Calculated properties

[HISS] V_O defect in the interface region of a-ZrO₂ on a-Al₂O₃, 5.2 Å into the amorphous Al2O3 from interface 1 (remark: one site in one model; shallow levels aren't counted; a nearby site is lower; a lower state of another sort isn't counted; a lower structure may be missing): most stable defect charge state with the Fermi energy at the amorphous ZrO₂ valence-band edge = 2 e, most stable charge state when EF lies at the CBM of a-ZrO₂ = 0.00 e